BaGe3Hf2O12Pb (space group P212121, no. 19)
functional: r2SCAN
net magnetization: 0.00 μB per atom